[LDA on r2SCAN+rVV10 geometries] free-standing (-101) slab of monoclinic (P21/c) Hf₀.₅Zr₀.₅O₂ with 8 cation layers, Hf and Zr ordered on alternate planes, bare 2×1 slab (remark: not checked against measurements): E_surf (mean of both faces) = 1.58 J/m^2, excess energy over the monoclinic bulk crystal (space group P21/c) = 431.5 meV per cation, absolute difference in E_vac between the top and bottom surfaces = 0.00 eV
[r2SCAN+rVV10] a free-standing (111) film of 5 cation layers cut from monoclinic (P21/c) ZrO2, with 1 × (O replaced by 2 F) on each face per 49 Å² cell (remark: not checked against measurements): E_surf (mean of both faces, relative to the crystal and free HF and H2O at 0 K) = 0.78 J/m^2, relative energy (references: monoclinic P21/c bulk, free HF and free H₂O, 0 K) = 239.5 meV per cation, ΔE_rxn per O exchanged for 2 F (clean-slab reference, HF consumed, H₂O formed, negative if favored) = -2.429 eV, absolute difference in E_vac between the top and bottom surfaces = 0.00 eV, ionization energy shift with respect to the bare film (referenced to the bulk band edge, average of both faces) = 0.72 eV
[r2SCAN on r2SCAN+rVV10 geometries] a free-standing (101) film of 5 cation layers cut from tetragonal (P42/nmc) HfO2, indexed on a 3.6 × 3.6 × 5.2 Å cell, at +3% biaxial strain, bare, held to its symmetry (remark: not checked against measurements; keeps its phase only while its symmetry is held): E_surf (mean of both faces, relative to the equally strained crystal) = 1.54 J/m^2, E_rel (ref. bulk m-phase, P21/c, at zero strain) = 635.5 meV per cation, absolute difference in E_vac between the top and bottom surfaces = 0.00 eV